First-principles data

According to r2SCAN+U, η-Mn₃N₂ has a magnetic moment of 0.0 μB/atom.

According to r²SCAN, Ca3Ni4Ga4 (I-43m) has a shear modulus of 41 GPa and a Young's modulus of 107 GPa.